Simulation summary

Calculations on a defect pair of a calcium-for-aluminum substitution and a fluorine-for-oxygen substitution in alpha-Al$_2$O$_3$ (charge -1, spin 1/2, about C1 symmetry, nucleus: Ca with 5 O at 2.08 to 2.36 Å and 1 F at 2.09 Å, part of the defect, 3.23 Å from the atom with the most spin) with PBEsol on HSE06 geometries (remark: this charge is never the stable one; the isotropic part lacks core polarization) yield an A$_{iso}$(⁴³Ca) of -44.6 MHz and an anisotropic ⁴³Ca hyperfine constant b (A∥ = a + 2b) of -3.53 MHz.

With PBEsol on HSE06 geometries, we obtain for Ca on Ga's site next to a vacancy of O in beta-Ga2O3 [C2/m] (charge +2, spin 1/2, on the Ga site with 4 O at a mean 1.84 Å and the O site with 3 Ga at a mean 1.91 Å, about C1 symmetry, nucleus: Ca with 5 O at 2.10 to 2.71 Å, part of the defect, 2.34 Å from the atom with the most spin) (remark: the isotropic part lacks core polarization) an A$_{iso}$(⁴³Ca) of 2.36 MHz and an anisotropic ⁴³Ca hyperfine constant b (A∥ = a + 2b) of -0.14 MHz.

Calculations on a defect pair of a calcium-for-zirconium substitution and a fluorine-for-oxygen substitution in monoclinic O$_2$Zr [P2$_1$/c, monoclinic] (charge 0, spin 1/2, on the O site with 3 Zr at a mean 2.09 Å, about C1 symmetry, nucleus: Ca with 1 F at 2.23 Å and 6 O at 2.26 to 2.40 Å, part of the defect, 2.36 Å from the atom with the most spin) with hybrid DFT (HSE06) (remark: this charge is never the stable one; the isotropic part lacks core polarization) yield an A$_{iso}$(⁴³Ca) of -10.6 MHz and an anisotropic ⁴³Ca hyperfine constant b (A∥ = a + 2b) of -2.46 MHz.